DFT results

- orthorhombic Lu2O5Ti [Cmcm, orthorhombic]: HSE06+D3 volume 13.6 Å³/atom
- Cd2TeSe [P-4m2]: r2SCAN+rVV10 volume 31.4 Å³/atom